First-principles data

transition-state theory on r2SCAN+rVV10 predicts that the etch step (*Si)GeCl3 + Cl(g) → *Si• + GeCl4(g) (Cl• breaking the last Ge-Si back bond, from the Ge side; once the site has reacted with 2 Cl2; Ge in place of the reacting Si atom) on Si(100)-(2×1), with one Cl on each dimer atom (1.18 nm² cell) (remark: this method missed its lab check on barriers; a lower path may exist; includes the strain of a crowded layer; semilocal DFT tends to lower or remove radicals' barriers) has a log10 of the rate constant of crossing the barrier in s⁻¹ (from the adsorbed state, 25 °C) of 5.0, a log10 of the rate constant of crossing the barrier in s⁻¹ (from the adsorbed state, 250 °C) of 8.1 and a log10 of the rate constant of crossing the barrier in s⁻¹ (from the adsorbed state, 600 °C) of 9.8.
transition-state theory on r2SCAN+rVV10 predicts that the reaction SiH2* → Si* + H2(g) (elimination from an adsorbed fragment; the group's H leaves with one of its own H atoms) bridging neighbouring atoms of two dimers in one row (Ge and Ge) on otherwise clean Si(001)-2×1, with its top layer of Ge (2.36 nm² cell) (remark: not checked against measurements; the reference surface relaxed to a lower form) has a log10 of the rate constant of crossing the barrier in s⁻¹ (400 °C) of -0.4, a log10 of the rate constant of crossing the barrier in s⁻¹ (600 °C) of 2.9, a log10 of the rate constant of crossing the barrier in s⁻¹ (800 °C) of 4.9 and a log10 of the rate constant of crossing the barrier in s⁻¹ (1000 °C) of 6.3.